LaLuO3/PbZrO3 heterojunction, pseudomorphic on LaLuO3(001)
functional: a dielectric-dependent hybrid + spin-orbit coupling
VBO (first layer − the second layer): -0.414 eV
theoretical bandgap of the first layer: 6.562 eV
theoretical bandgap of the second layer: 3.119 eV

Be4B/Ga2AsSb(001) Schottky junction
functional: DFT (r2SCAN)
interfacial energy γ: 1.28 J m-2